| formula | case | functional | remark | s-projected atomic spin population (PAW sphere) [electrons] | α minus β p-electron population in the atom's PAW sphere [electrons] | d-projected spin population within the atomic PAW sphere [electrons] |
|---|---|---|---|---|---|---|
| amorphous In-Ga-Zn oxide (In:Ga:Zn = 2:1:1) | In atom (neighbours O at 2.09, 2.10, 2.16, 2.19 and 2.23 Å; nearest metal In at 3.12 Å; 4.32 Å from the defect) at an O vacancy (charge +1; the missing O was bonded to 3 In; nearest metals In at 1.8 Å, In at 2.1 Å, In at 2.3 Å, In at 3.1 Å and Ga at 3.3 Å) | HSE06 on r2SCAN geometries | a learned potential made the glass; it may ionize in a larger cell; this form is never the stable one in HSE06 | 0.006 | 0.002 | 0.000 |
| a-InGaO (In:Ga = 1:5) | Ga atom (neighbours O at 1.91, 1.92, 1.95, 2.02 and 2.06 Å; nearest metal Ga at 2.96 Å; 5.12 Å from the defect) at an O vacancy (charge +1; the missing O was bonded to 4 Ga; nearest metals Ga at 1.9 Å, Ga at 2.2 Å, Ga at 2.3 Å, Ga at 2.4 Å and Ga at 3.5 Å) | r²SCAN | a learned potential made the glass; it may ionize in a larger cell; this form is never the stable one in HSE06 | 0.007 | 0.003 | 0.000 |